First-principles data

crystal  case  method  Si–O(leaving group) Wiberg bond index  charge of the central Si in Knizia's intrinsic atomic orbital scheme [e]  leaving O atom charge (IAO) [e]
first intermediate in the aqueous cleavage of the Si-O bond of Si(OSiH3)2F-OSiH3 (a cluster model of SiO2) by F⁻ with NH4⁺  3 further explicit waters, etchant at 1 mol/L, its parts already together, associative path; at this point: adduct  ωB97M-V/SMD//B3LYP-D4  0.67  1.93  -1.00
intermediate in the aqueous cleavage of the Si-O bond of Si(OH)3-OSiH3 (a cluster model of SiO2) by acid hydrolysis with H3O⁺  2 further explicit waters, etchant at 1 mol/L, associative path; at this point: adduct  ωB97M-V/SMD//B3LYP-D4  0.41  1.90  -0.84
the intermediate in the aqueous cleavage of the Si-O bond of Si(CH3)(OH)2-OSi(OH)3 (a cluster model of a low-k organosilicate) by acid hydrolysis with H3O⁺  3 further explicit waters, etchant at 1 mol/L, associative path; at this point: adduct  ωB97M-V/SMD//B3LYP-D4  0.39  1.79  -0.86
second intermediate in the aqueous cleavage of the Si-O bond of SiF3-OSi(CH3)3 (a cluster model of a silylated oxide or low-k film) by water (helped by H3PO4)  3 further explicit waters, etchant at 1 mol/L, associative path; at this point: adduct  ωB97M-V/SMD//B3LYP-D4  0.68  2.00  -0.99